Simulation summary

rev-vdW-DF2 gives GeSnBr2I2 [R3m] (+2.4% uniaxial strain along [1-100], other dimensions held) a calculated lowest direct band-gap energy E_dir of 1.735 eV.